DFT results

rev-vdW-DF2 gives the reaction Ir(MeCp)(cod)(g) → Ir(s) + 37/4 C(s) + 19/4 CH4(g) (cod: 1,5-cyclooctadiene) (remark: this method missed its lab check, putting depositions too far uphill) an electronic reaction energy of -5.68 eV, a reaction free energy with each gas at 1 bar (200 °C) of -8.34 eV, a reaction free energy with each gas at 1 bar (300 °C) of -8.84 eV and a reaction free energy with each gas at 1 bar (400 °C) of -9.31 eV.
HSE06 gives interstitial B in α-quartz SiO2 (P3221) (in its lowest form at each charge) (remark: a doubtful state; not checked against measurements) a change in formation energy at a hydrostatic volume change of -1.5% (charge +3, Fermi level at the valence band top) of -36 meV, a change in formation energy at a hydrostatic volume change of +1.5% (charge +3, Fermi level at the valence band top) of 53 meV, a change in formation energy at -2% biaxial strain in the (001) plane (charge +3, Fermi level at the valence band top) of -104 meV, a change in formation energy at -1% strain under uniaxial stress along [100] in the most favourable orientation (charge +3, Fermi level at the valence band top) of -27 meV and a change in formation energy at +1% strain under uniaxial stress along [100] in the most favourable orientation (charge +3, Fermi level at the valence band top) of 64 meV.
ωB97M-V/SMD//B3LYP-D4 with no outer waters predicts that [Pt(C5H7O2)(H2O)2]⁺ in aqueous solution (square planar, singlet, ligand bound by 2 carbonyl O; ligand, in any protonation state: acetylacetonate) has a HOMO energy of -9.144 eV, a LUMO energy (may be a diffuse state) of 0.339 eV, a continuum solvation energy of -254.8 kJ/mol and a dipole moment (about the center of mass) of 3.13 D.
ωB97M-V//ωB97X-D3(BJ) predicts that gaseous Ag(CNMe) (name: (methyl isocyanide)silver) has a Ag 5s share of the orbital emptied by vertical ionization of 78 %, a C 2s share of the orbital emptied by vertical ionization of 7 %, a share of the orbital emptied by vertical ionization that lies outside the free atoms' occupied shells of 10 % and a root-mean-square radius of the orbital emptied by vertical ionization of 2.0 Å.